Within DFT (PBE), a Sn-on-Mg substitution (SnMg) in MgLaGa intermetallic [P31m, #157] (on 1 of 9 sublattice sites) is found to have a DOS near E_F (about ±0.4 eV) of 0.602 states/eV per atom.
Within PBE0@PBE, a neutral vacancy on the N sublattice (VN) in AlBN₂ [P-4m2, #115] (32 atoms/cell) is found to have a computed largest energy gap near the Fermi level of 2.067 eV, a computed ε(lowest unoccupied) − ε(highest occupied) of 1.568 eV, a total spin moment m_s of the cell of 0.999 μ_B and a maximum spin magnetic moment on a single atom of 0.057 μ_B.
Within DFT (PBE), a neutral vacancy on the In sublattice (VIn) in ordered In₀.₂₅Al₀.₇₅P [P3m1, #156] (32 atoms/cell) is found to have an average outward displacement of the defect's nearest neighbors of -0.192 Å and a largest displacement of a host atom of 0.308 Å.
Cu2ICl [P-4m2] was studied in GFN1-xTB (tight binding) (remark: doubtful: the cell and its end members may not have kept one structure), where its CuI–CuCl mixing energy (F-43m endmembers as reference) equals 18.03 meV per atom.
Within r2SCAN meta-GGA, SiGeS4O12 [P-1] (remark: doubtful) is found to have a directionally averaged hole effective mass (harmonic mean) of 3.436 m_0.
HfSnSi₂O₈ [I-4m2, #119] was studied in DFT (PBE), where its a-axis length equals 6.606 Å and its c equals 6.053 Å.
Within HSE06@PBE, the (11-20) facet of rubidium palladium carbide (Rb₂PdC₂) [P-3m1, #164] (d_slab = 5.3 Å) is found to have an IP of 2.25 eV.
Ni₂CuAl₃ intermetallic [Cmmm, #65] was studied in DFT (PBE), where its DOS near E_F (about ±0.4 eV) equals 0.300 states/eV per atom.
The (001) facet of tin monocarbide (SnC) [Pnnm, #58] (d_slab = 3.5 Å) was studied in PW91, where its electron affinity χ equals 4.06 eV.
The (100) surface of Sr2Pt2Cd [Immm] (6.8 Å film) was studied in DFT (PBEsol), where its mean nearest-neighbor separation equals 2.801 Å, its z_max − z_min of the slab's atomic positions equals 4.809 Å and its shortest interatomic contact equals 2.568 Å.
Within rSCAN, BaLiTeF [P4/nmm, #129] is found to have a computed minimum direct band gap of 3.046 eV.
Within DFT (PBE), RhCo intermetallic [P-6m2, #187] is found to have a total magnetic moment per atom of 1.25 μ_B/atom.
The (100) facet of vanadium tin oxide (VSnO₄) [Cmmm, #65] (d_slab = 6.5 Å) was studied in DFT (PBEsol), where its electron affinity χ equals 6.15 eV.
The (010) surface of Ga2Al3As2Sb3 [Cm] (6.4 Å film) was studied in DFT (PBE), where its IP equals 4.96 eV.
Within DFT (PBEsol), a (100) film of InGaAs2 (about 12 Å thick ({11-20} on the underlying hexagonal axes), with N for the outermost As) is found to have an electron affinity χ of 4.32 eV.
Within AM05, the (11-20) LiCrSSe surface [R3m, #160] (d_slab = 7.2 Å) is found to have an E_vac − E_F of 4.55 eV.
Within r²SCAN+D3(BJ), a nanosheet of 1T-titanium(IV) selenide (3-layer) is found to have an E_vac − E_F of 5.45 eV.
Within r2SCAN meta-GGA, the (100) surface of In2AlAs2Sb [Imm2] (4.3 Å film) is found to have a mean nearest-neighbor separation of 2.539 Å, a z_max − z_min of the slab's atomic positions of 3.016 Å and a shortest interatomic contact of 2.391 Å.
Within DFT (PBE), the (100) Zr₂SnSiO₈ surface [I-4m2, #119] (d_slab = 3.4 Å) is found to have a mean nearest-neighbor separation of 1.854 Å, a z_max − z_min of the slab's atomic positions of 2.777 Å and a shortest interatomic contact of 1.621 Å.
A nanosheet of ordered Sn₀.₅Ge₀.₅Se₂ [C2/m, #12] (3-layer) was studied in PBE+D3(BJ), where its mean nearest-neighbor separation equals 2.612 Å, its separation of the outermost nuclei along the surface normal equals 15.04 Å and its average spacing between neighboring layers equals 5.951 Å.
Within DFT (PBEsol), InSn [I-4m2] is found to have a DOS near E_F (about ±0.4 eV) of 0.528 states/eV per atom.
The (101) facet of Zr₂Ni intermetallic [I4/mcm, #140] (d_slab = 6.0 Å) was studied in DFT (PBE), where its E_vac − E_F equals 3.55 eV.
The (001) surface of Na3PS4 [I-43m] (17.3 Å film) was studied in DFT-LDA, where its electron affinity χ equals 3.66 eV.
A nanosheet of In₂SSe₂ [Cm, #8] (number of layers: 1) was studied in PET-OMAD-S+D3(BJ) (machine-learned potential), where its cleavage energy E_cl equals 0.55 J/m2.